According to CHGNet 0.3.0 (machine-learned potential), wurtzite AlSb (+2.4% biaxial strain in the (0001) plane) has an energy relative to the unstrained cell of 6.550 meV/atom and a mean in-plane stress, positive in tension of 1.293 GPa.

At the DFT (LDA) level, Fe2CoNi intermetallic (space group P4/mmm) (-2.25% uniaxial strain along [100], other dimensions held) (remark: doubtful: it includes the strain energy of another functional's geometry) shows an energy relative to the unstrained cell of -12.91 meV/atom.

According to vdW-DF-C09, TiO2-II (space group Pbcn) (+1% uniaxial strain along [001]) has an energy relative to the unstrained cell of 0.851 meV/atom and a uniaxial stress, positive in tension of 2.662 GPa.

According to DFT (LDA), ordered In0.5Al0.5P (space group P-4m2) (+2.4% uniaxial strain along [001], other dimensions held) has an energy relative to the unstrained cell of 4.421 meV/atom and a uniaxial stress, positive in tension of 2.644 GPa.

According to PBE+D4, Ga2AlAs3 (space group P3m1) (-2.4% biaxial strain in the (10-10) plane, other dimensions held) has an energy relative to the unstrained cell of 15.10 meV/atom and a mean in-plane stress, positive in tension of -4.663 GPa.

According to DFT-PBE, Sn4Ge3C (space group P-43m) (+2.4% uniaxial strain along [111]) has an energy relative to the unstrained cell of 4.143 meV/atom and a uniaxial stress, positive in tension of 2.111 GPa.

According to PET-OMat-S (machine-learned potential), the rhenium boride Re3B (space group Cmcm) (-2.4% uniaxial strain along [100], other dimensions held) has an energy relative to the unstrained cell of 12.63 meV/atom and a uniaxial stress, positive in tension of -13.83 GPa.

At the DFT-PBE level, rutile-type ZrO2 (space group P42/mnm) (+3.6% biaxial strain in the (001) plane) shows an energy relative to the unstrained cell of 31.02 meV/atom and a mean in-plane stress, positive in tension of 10.20 GPa.

At the DFT (LDA) level, the sodium magnesium arsenide NaMgAs (space group P4/nmm) (-1.5% uniaxial strain along [100]) shows an energy relative to the unstrained cell of 1.277 meV/atom and a uniaxial stress, positive in tension of -1.254 GPa.

According to DFT-PBE, ordered In0.875Ga0.125As (space group Pm) (-2.25% biaxial strain in the (001) plane, other dimensions held) has an energy relative to the unstrained cell of 11.67 meV/atom and a mean in-plane stress, positive in tension of -3.017 GPa.

According to DFT-PBE, ordered Mg0.5Zn0.5SnO3 (space group R3) (+3% biaxial strain in the (11-20) plane, other dimensions held) has an energy relative to the unstrained cell of 17.97 meV/atom and a mean in-plane stress, positive in tension of 7.752 GPa.

At the MACE-MPA-0 (machine-learned potential) level, MoGeSi (space group I4mm) (+0.75% uniaxial strain along [001]) shows an energy relative to the unstrained cell of 0.865 meV/atom and a uniaxial stress, positive in tension of 2.544 GPa.

According to PET-OMat-S (machine-learned potential), TiCo intermetallic (space group Pm-3m) (-4.5% biaxial strain in the (001) plane) has an energy relative to the unstrained cell of 21.35 meV/atom and a mean in-plane stress, positive in tension of -4.740 GPa.

According to DFT-PBEsol, the calcium mercury antimonide Ca2HgSb (space group Fm-3m) (+3% biaxial strain in the (111) plane) (remark: doubtful) has an energy relative to the unstrained cell of 10.22 meV/atom.

According to vdW-DF-cx, AuBr (space group P42/ncm) (-3% uniaxial strain along [100]) has an energy relative to the unstrained cell of 0.324 meV/atom and a uniaxial stress, positive in tension of -0.156 GPa.

At the DFT-PBEsol level, HfNb2TiO8 (space group Cmm2) (+3% uniaxial strain along [001]) shows an energy relative to the unstrained cell of 11.99 meV/atom and a uniaxial stress, positive in tension of 9.655 GPa.

At the DFT-r2SCAN level, RbMg2AsSe (space group I-4m2) (-1.5% biaxial strain in the (001) plane) shows an energy relative to the unstrained cell of 3.593 meV/atom and a mean in-plane stress, positive in tension of -1.206 GPa.

According to DFT-PBEsol, ordered Mg0.25Zn0.75O (space group I-42m) (-1.5% biaxial strain in the (001) plane) has an energy relative to the unstrained cell of 1.978 meV/atom and a mean in-plane stress, positive in tension of -1.534 GPa.

At the DFT-r2SCAN level, Sn3Ge4SeTe6 (space group Cm) (-2% biaxial strain in the (001) plane) shows an energy relative to the unstrained cell of 3.747 meV/atom and a mean in-plane stress, positive in tension of -0.943 GPa.

At the GFN1-xTB (tight binding) level, Ga4P2AsSb (space group Amm2) (-1.5% uniaxial strain along [100]) shows an energy relative to the unstrained cell of 1.487 meV/atom and a uniaxial stress, positive in tension of -1.344 GPa.

According to PET-OMAD-S (machine-learned potential), PbSiGe2 (space group P3m1) (+1.6% biaxial strain in the (0001) plane, other dimensions held) has an energy relative to the unstrained cell of 5.042 meV/atom and a mean in-plane stress, positive in tension of 1.844 GPa.

At the optB88-vdW level, BN (space group Fmm2) (-2.4% biaxial strain in the (010) plane) shows an energy relative to the unstrained cell of 37.77 meV/atom and a mean in-plane stress, positive in tension of -29.94 GPa.

At the DFT-PBEsol level, TaMo intermetallic (space group R-3m) (+3% biaxial strain in the (0001) plane) (remark: doubtful) shows an energy relative to the unstrained cell of 29.37 meV/atom.

At the rigid-ion Morse (force field) level, Li4TiO4 (space group Cmcm) (+2.25% shear strain between [001] and [010]) shows an energy relative to the unstrained cell of 0.665 meV/atom and a shear stress of 0.934 GPa.